compound, symmetry, system, theory, remark, result
Fr2NbRbTe4, I-42m, "(100) face, thickness t = 13.8 Å", HSEsol, "doubtful: the cells may differ in a second way, such as a distortion that only some of them made, so their differences needn't come from the stated change", computed electronic band gap 1.8 eV
CoCu, R3m, -, DFT (r2SCAN), -, density of states N(E) averaged over approximately E_F ± 0.4 eV 0.581 states/eV per atom; spin polarization ratio near the Fermi energy -53.13 %; maximum atom-resolved spin moment 1.940 μB